Simulation summary

Formula; Symmetry; Theory; Computed bandgap [eV]
LiCuMg28Al2O32; Cmmm, No. 65; r²SCANh; 3.02
Zn3Ni36MnO40; P-1, No. 2; hybrid DFT (HSE06); 3.57
BaPdBi; Pnma, No. 62; DFT (r2SCAN); 0.00
Si2Te; Pmmn, No. 59; DFT (r2SCAN); 0.00